InGaZnO4 (amorphous, low density, 5.53 g/cm³), O atom (bonded to 1 In, 1 Ga and 1 Zn; 2.56 Å from the defect) at an O vacancy holding two H (charge 0; as two H on metals; the missing O was bonded to 2 In, 1 Ga and 1 Zn; nearest metals Ga at 1.7 Å, Zn at 2.1 Å, In at 2.5 Å, In at 2.8 Å and Ga at 2.9 Å); r2SCAN (remark: such values missed their lab check; a learned potential made the glass); oxygen-17 quadrupolar coupling C_Q: 5.96 MHz; electric-field-gradient (EFG) asymmetry η: 0.34
amorphous oxide with a metal composition of In:Ga:Zn = 3:1:2, O atom (bonded to 1 In, 2 Ga and 1 Zn; 2.96 Å from the defect) at interstitial H (charge +1; as a hydroxyl; nearest metals Zn at 2.3 Å, Zn at 2.3 Å, Zn at 2.5 Å, In at 2.6 Å and In at 2.7 Å); LAK on r²SCAN geometries (remark: such values missed their lab check; a learned potential made the glass); oxygen-17 quadrupolar coupling C_Q: 1.70 MHz